La on Zr's site next to a vacancy of O in ZrSiO4 (space group I41/amd) (charge 0, spin 1/2, about Cs symmetry, nucleus: Zr with 8 O at 2.10 to 2.28 Å, 3.64 Å from the atom with the most spin) was studied in r2SCAN on HSE06 geometries (remark: this charge is never the stable one; the isotropic part lacks core polarization; in a test radical the isotropic part was over 25% off the all-electron value), where its anisotropic component (A∥ − A_iso)/2 of the ⁹¹Zr hyperfine tensor equals -2.36 MHz.

a short-circuited capacitor of tetragonal P4mm PbTiO3(001) with VN(001) electrodes (16 cation planes thick, ending in TiO2 below and PbO above, rock-salt VN strained to fit the film, abrupt single-domain model, polarized toward the top interface) was studied in RPBE on r2SCAN+rVV10 geometries (remark: not checked against measurements; the electrode is strained by up to 5.3%; sensitive to spin; carriers spilled into the film in r2SCAN+rVV10, so barriers and fields reflect a pinned band edge, not the interface), where its out-of-plane electric field E_z inside the film (negative if antiparallel to P) equals -0.5 MV/cm.

the dissociation of adsorbed CH2CH into adsorbed C2H2 and H on the Al/Ru-terminated RuAl(110) surface was studied in rev-vdW-DF2 (remark: the saddle is mainly another motion than the bond's breaking), where its carbon-hydrogen distance in the activated complex (bond being broken) equals 1.16 Å, its imaginary frequency of the transition state (magnitude, rigid slab) equals 212 cm^-1, its net Bader charge on the adsorbate in the activated complex equals -0.98 e and its ZPE correction to the forward barrier equals -0.06 eV.

The band of the bend of CH bonded to two C and Mo (mixed with the C-C stretch of CH bonded to two C and Mo; the higher in wavenumber of 2 such; one mode per cell) at the reacting site before the step C5H5* + H* → CpH (earlier: CpH dissociates at a bond to H) on bare Mo(110) surface (1.1 nm² cell) was studied in r2SCAN+rVV10 (remark: such values missed their lab check in r2SCAN+rVV10), where its band position (harmonic approximation) equals 1354 cm^-1.